1. Cu diffusion along the coincidence interface of Ru(0001) with bcc Ta(110), matched at 6:5 surface cells, rotated by 19.5°, Ta strained by 0.2% and -1.8%: PBEsol (remark: the same calculation in r2SCAN missed its lab check; an idealized interface; metastable, as the host can rebuild around the defect) excess energy of the Cu_Ru–V_Ru defect complex over the most favorable Cu state there 1.96 eV, Cu interstitial(cy) energy relative to the Cu ground-state configuration there 2.71 eV